Computed values

Zn-Hf co-doped h-BN-like GaN (16.7% Zn, 16.7% Hf of cation sites), constrained to be planar (wz (0001) in-plane lattice, ε∥ = 0%, 1 SQS, Ga₃₂Zn₈Hf₈N₄₈) was studied in r2SCAN+rVV10, where its mean qB(Ga) equals 1.68 e, its mean qB(Zn) equals 1.11 e, its mean qB(Hf) equals 2.35 e and its mean qB(N) equals -1.70 e.
Within r2SCAN+rVV10, Mg-Si co-doped h-BN-like GaN (16.7% Mg, 16.7% Si of cation sites), constrained to be planar (wz (0001) in-plane lattice, ε∥ = +2%, 1 SQS, Ga₃₂Mg₈Si₈N₄₈) is found to have a mean qB(Ga) of 1.70 e, a mean qB(Mg) of 1.71 e, a mean qB(Si) of 3.13 e and a mean qB(N) of -1.94 e.
gadolinium-doped GaN, hexagonal BN-like polymorph with planarity enforced, 33.3% cation-site doping (wz (0001) in-plane lattice, ε∥ = -3%, 1 SQS, Ga₃₂Gd₁₆N₄₈) was studied in r2SCAN+rVV10, where its mean qB(Ga) equals 1.56 e, its mean qB(Gd) equals 1.92 e and its mean qB(N) equals -1.68 e.
antipolar orthorhombic (Pbca) Hf0.5Zr0.5O2 with Ga on 12.5% of the cation sites and compensating vacancies on 3.12% of the O sites (clamped to the polar phase's (001) plane at 0% biaxial strain, in its own lowest orientation, one quasi-random Hf14Zr14Ga4O62 cell) was studied in r2SCAN+rVV10, where its mean qB(Ga) equals 2.01 e, its mean qB(Hf) equals 2.72 e, its mean qB(Zr) equals 2.69 e and its mean qB(O) equals -1.35 e.